| compound | system | theory | remark | result |
|---|---|---|---|---|
| oxygen interstitial near the heterointerface of an amorphous Al$_2$O$_3$ film on amorphous In$_3$GaZn$_2$O$_8$ | 2.4 Å into the amorphous In$_3$GaZn$_2$O$_8$ layer from interface #1, charge-+2 geometry bonded to 2 Ga + 1 O, charge--2 geometry bonded to 2 Ga + 1 Zn | TASK | one site in one model; the glass itself may hold the carrier; the defect moves or rebonds away from this site; the same calculation in HSE06 missed its lab check | (+1/0) charge transition level above the VBM of amorphous In$_3$GaZn$_2$O$_8$ 0.17 eV |
| interstitial Ga near the interface of amorphous HfO2 on amorphous In3GaZn2O8 | 0.0 Å into the amorphous In3GaZn2O8 from interface 2, bonded to 4 O at charge +3, bonded to 1 Ga + 3 O at charge +1 | HISS | one site in one model; a metastable level in HSE06; the glass itself may hold the carrier; includes a wider rearrangement of the stack; not converged with the cell's size; the same calculation in HSE06 missed its lab check | (+2/+1) charge transition level above the VBM of amorphous In$_3$GaZn$_2$O$_8$ 2.73 eV |